First-principles data

compound; space group; functional; calculated Eg [eV]
lanthanum neptunium plutonium nitride (La2NpPuN6); P21/c; DFT-HSE06; 2.01